## bare buckled-dimer Ge(100)-p(2×2) surface, band of the C-H stretch of CH3 bonded to N (the lower in wavenumber of 2 such; one mode per cell) at the reacting site after the step Hf(NEtMe)4 → Hf(NEtMe)3* + NEtMe*, slab model with a cell area of 1.3 nm²
r2SCAN+rVV10 results
remark: not checked against measurements; the product may have lower forms
infrared intensity I⊥ (per cell, field perpendicular to the surface plane): 2.4 km/mol

## SiO2/Si3N4 interface, N atom (bonded to 2 Si at 1.69 to 1.73 Å with an angle of 118°; 0.0 Å from the defect's centre; 4.5 Å into the amorphous Si3N4 from the interface) at an N dangling bond (backed by two Si) (charge +1; spin moment 2 μB; 4.5 Å into the amorphous Si3N4 from the interface) in a stack
hybrid DFT (HSE06) results
remark: one small model of the interface; its carriers may lie in a trap of the stack's own; this charge may be bound only by the small cell
IAO atomic charge of nitrogen in the electronic ground state: -0.79 e

## RuCp2 adsorbed on Si(111), with one OH on each top Si atom, molecularly adsorbed at 0.87 per nm²
rev-vdW-DF2//r2SCAN+rVV10 results
remark: not checked against measurements; an idealized termination
energy of adsorption, negative when adsorption is favorable: -0.54 eV

## amorphous GaZnO_x (Ga/Zn = 2/1), Ga atom (bonded to 5 O; 3.15 Å from the defect) at an O vacancy holding two H (charge +2; as one H on metal and a hydroxyl; the missing O was bonded to 2 Ga and 2 Zn; nearest metals Ga at 1.7 Å, Ga at 2.3 Å, Zn at 2.4 Å, Zn at 2.5 Å and Ga at 3.5 Å)
LAK on r2SCAN geometries results
remark: such values missed their lab check; a learned potential made the glass
⁷¹Ga quadrupole coupling constant (C_Q): 16.0 MHz

## single Sc-for-Ti substitution 0.8 Å under the mixed Si–Ti termination of TiSi(210), setting with a > c > b
r2SCAN+rVV10 on rescaled rev-vdW-DF2 geometries results
remark: the same calculation in rev-vdW-DF2 missed its lab check on pure metals
E_sub (Sc replacing Ti, solid Sc and Ti as references): 0.01 eV
energy change on moving the impurity to this site from an equivalent site 5.1 Å below the surface: -0.25 eV

## tetragonal STO, Mo_{Ti}, charge +1, spin 1/2, about C1 symmetry, nucleus: Mo with 6 O at 1.86 to 2.02 Å, part of the defect and with the most spin
PBEsol on HSE06 geometries results
remark: some of the distortion may be the host's own
∫(ρ↑ − ρ↓) dV over the atom's Voronoi cell: 0.466 electrons

## the second transition state in the aqueous cleavage of the Si-N bond of Si(NHSiH3)F2-NHSiH3 (a cluster model of silicon nitride) by HO2⁻ (keeping its O-O bond), 3 further explicit waters, etchant at 1 mol/L, associative path; at this point: H transfer
B3LYP-D4/C-PCM results
interatomic distance r(Si-N) for the bond to the departing group: 1.882 Å
imaginary frequency (absolute value): 963 cm⁻¹

## (CH3)2NNH2(ads) → CH3N(CH2)NH2(ads) + H(ads) on Me-amd-precovered (3.1 nm⁻²) Ru(0001), 1.59 nm² cell, Me-amd: N,N'-dimethylacetamidinate
rev-vdW-DF2 results
remark: this method missed its lab check on clean surfaces' barriers
activation energy (Ea) relative to the adsorbed reactant state: 0.56 eV

## anatase titanium dioxide, Cr_{Ti}, overall spin moment 2 μB when the defect charge is 0, 3 μB when it is -1
DD-r2SCAN results
remark: the host also self-traps holes; such values missed their lab check
photon energy of vertical emission on hole capture at charge -1, if radiative: 0.82 eV
vertical optical transition energy for hole ionization at q = 0: 3.02 eV

## amorphous GaZnO_x (Ga/Zn = 1/2), O atom (bonded to 1 Ga and 3 Zn at 1.86 to 2.05 Å), defect-free, melt-quenched sample 6
HSE06 on r2SCAN geometries results
remark: such values missed their lab check; a learned potential made the glass
¹⁷O quadrupolar coupling constant C_Q: -3.28 MHz

## monoclinic HfO2(001) slab supported on non-crystalline SiO2, Si atom (bonded to 3 O at 1.66 to 1.71 Å and 1 Hf at 3.08 Å; 1.3 Å from the defect's centre; 0.7 Å into the amorphous SiO2 from the interface) at an O vacancy (charge 0; 0.6 Å into the amorphous SiO2 from the interface) in a stack
hybrid DFT (HSE06) results
remark: one small model of the interface
IAO atomic charge of silicon in the electronic ground state: 0.97 e

## bare β-Ga2O3(010), ordered monolayer of the alcohol C12H26O (R-OH → RO* + H*, R = dodecyl, H* on a surface anion), surface density 1.46 molecules per nm², 1 in each cell
rev-vdW-DF2 results
remark: this kind of calculation missed its lab check; such tilts were far too large; includes a rearrangement of the surface
tilt angle of the tails relative to the surface normal: 77 degrees

## C-type dysprosia, N_{O}
DFT (r2SCAN) results
nearest-neighbour N–O distance, charge state +4: 1.36 Å
displacement of N from the lattice site in charge state +4: 2.17 Å

## rhombohedral LAO, N_{O}-Hf_{Al} complex, global-minimum configuration found for each charge state
hybrid DFT (HSE06) results
remark: rough, as the host's stress is far from linear; not checked against measurements
ΔE_form at ε_vol = -1.5% (hydrostatic), q = +2, EF at VBM: 364 meV
ΔE_form at ε_vol = +1.5% (hydrostatic), q = +2, EF at VBM: -357 meV
formation energy at +2% (001) biaxial strain relative to the unstrained crystal, charge state +2, Fermi level at the valence band maximum: -712 meV
formation energy at -1% strain under [100] uniaxial stress relative to the unstrained crystal, charge state +2, energetically most favourable orientation, Fermi level at the valence band maximum: 226 meV
formation energy at +1% strain under [100] uniaxial stress relative to the unstrained crystal, charge state +2, energetically most favourable orientation, Fermi level at the valence band maximum: -74 meV

## gas-phase SnF(hmds) → SnF + hmds, hmds: bis(trimethylsilyl)amido
B2GP-PLYP-D3(BJ)//ωB97X-D3(BJ) results
remark: not checked against measurements
D_0: 3.77 eV

## aqueous cleavage of the Si-O bond of SiF-O at a corner of the cube Si8O12, whose other corners bear H (a cluster model of SiO2) by HF with H3O⁺, associative route in 1 M pre-associated etchant with 3 extra explicit solvent waters
PBE0-D3(BJ)/SMD//B3LYP-D4 results
remark: this method missed its lab check
ΔGRC relative to isolated reactants (T = 25 °C): 30.9 kJ/mol
activation free energy ΔG‡ from the isolated reactants to TS1 at 25 °C (H transfer with formation of the Si-F bond): 81.7 kJ/mol
ΔG(INT) vs. separated reactants (adduct, 25 °C): 70.2 kJ/mol
G_rel of transition state 2 (H transfer and Si–O bond rupture, 25 °C, zero at the isolated reactants): 69.1 kJ/mol
ΔGPC relative to isolated reactants (T = 25 °C): 27.0 kJ/mol

## monoclinic ZrO2 (space group P21/c), Cl on O's site next to Sc on Zr's site, charge +1, spin 1/2, on the O site with 3 Zr at a mean 2.09 Å, about C1 symmetry, nucleus: O with 2 Zr at 2.18 to 2.26 Å, 1 Sc at 2.30 Å and 1 Cl at 2.40 Å, with the most spin
r2SCAN on HSE06 geometries results
remark: this charge is never the stable one
nuclear quadrupole coupling constant of ¹⁷O: -12.4 MHz
∫(ρ↑ − ρ↓) dV over the atom's Voronoi cell: 0.736 electrons

## Ga on Si's site near the interface of Si3N4 on the polar faces of GaN, 5.0 Å into the amorphous Si3N4 from interface 2, the N face, (000-1), of GaN against Si3N4, at a site bonded to 4 N
hybrid DFT (HSE06) results
remark: one site in one model; involves a charge at which the stack's own anions bond to each other; this method missed its lab check
effective correlation energy U for defect charge q = 0: 0.18 eV

## sapphire (aluminum oxide), Zr_{Al}-N_{O} complex, in the q = 0 charge state
DFT (r2SCAN) results
remark: such values missed their lab check
O 1s initial-state CLS (binding-energy scale, perfect-crystal reference) of one atom at a distance of 2.3 Å from the defect centre: 0.04 eV
O 1s initial-state CLS (binding-energy scale, perfect-crystal reference) of one atom at a distance of 2.4 Å from the defect centre: 0.14 eV
initial-state O 1s BE shift vs. the perfect crystal (avg. of 2 atoms, 2.5 Å from defect center): 0.33 eV
O 1s initial-state CLS (binding-energy scale, perfect-crystal reference) of one atom at a distance of 2.7 Å from the defect centre: -0.17 eV
O 1s initial-state CLS (binding-energy scale, perfect-crystal reference) of one atom at a distance of 2.9 Å from the defect centre: 0.01 eV
O 1s initial-state CLS (binding-energy scale, perfect-crystal reference) of one atom at a distance of 3.0 Å from the defect centre: -0.08 eV

## O2* → 2 O* on Rh(111) with 1.9 nm⁻² of preadsorbed MeCp, periodic surface cell of 1.57 square nanometres
r2SCAN+rVV10//rev-vdW-DF2 results
remark: the same calculation in rev-vdW-DF2 missed its lab check on clean surfaces' barriers; the slab's lower magnetic state isn't used
activation energy (Ea) relative to the adsorbed reactant state: 0.12 eV
Ea,rev (from separately adsorbed products): 2.76 eV

## amorphous Ga-Zn oxide (Ga:Zn = 1:1), Zn atom (bonded to 4 O and 1 H; to 4 O without the defect; 1.46 Å from the defect) at an O vacancy holding one H (charge -1; as H on metal; the missing O was bonded to 1 Ga and 2 Zn; nearest metals Zn at 1.5 Å, Zn at 2.1 Å, Ga at 2.7 Å, Ga at 2.9 Å and Ga at 3.4 Å)
DFT (r2SCAN) results
remark: not checked against measurements; a learned potential made the glass; metals trap two of the electrons; without the cell's charged background, about 0.2 eV higher per unit of positive charge; with the core hole its sign may differ
initial-state ΔBE(Zn 1s) vs. the Zn mean in the defect-free film: 0.39 eV
change in the atom's initial-state Zn 1s binding energy on introducing the defect: 0.33 eV

## rearranged a-Si3N4 + F + NH system, one impact of a neutral 50 eV Ar atom, incident at 75° from the normal, on a line that passes 1.95 Å from F 0.4 Å below the top and 1.99 Å from H 0.7 Å above the top, slab at 0 K, depths below the host's highest atom, negative above it
r2SCAN molecular dynamics results
remark: one trajectory, not a mean; a learned potential made the glass
kinetic energy of the projectile at t = 0.8 fs: 50.01 eV
kinetic energy of the projectile at t = 5 fs: 49.96 eV
kinetic energy of the projectile at t = 9.2 fs: 49.91 eV
kinetic energy of the projectile at t = 13.4 fs: 49.90 eV
kinetic energy of the projectile at t = 17.6 fs: 49.93 eV
kinetic energy of the projectile at t = 21.8 fs: 49.95 eV

## gaseous Ru(C2H5)Cl3
ωB97M-V//ωB97X-D3(BJ) results
remark: a ground state's spin is unsure
lowest-energy spin multiplicity: 1

## cluster of 6 ruthenium atoms on the (101) face of α-cristobalite SiO2 bearing 4.9 NH2 groups per square nanometer, most stable cluster geometry obtained, surface reaction not included
DFT (PBEsol) results
remark: the same calculation in r2SCAN+rVV10 missed its lab check; an atom lies within the surface; may include a change of the surface itself; a cluster reacted with the surface in this method; the flat form may be barely stable, or a saddle; the surface is metastable, as it has a lower form; the flat form isn't level
energy per atom above the bulk-metal reference: 3.01 eV
Eb = (E_slab + n E_atom − E_cluster/slab)/n: 4.76 eV